DFT results

When orthorhombic Cr2NbVO8 (space group Pmmm) is calculated with PET-OMat-S (machine-learned potential), the mean atomic volume is 11 Å3/atom.